{"formula": "MgRb₄P₂", "sg": "R3̄m, #166", "xc": "HSEsol", "theoretical bandgap energy [eV]": 0.99}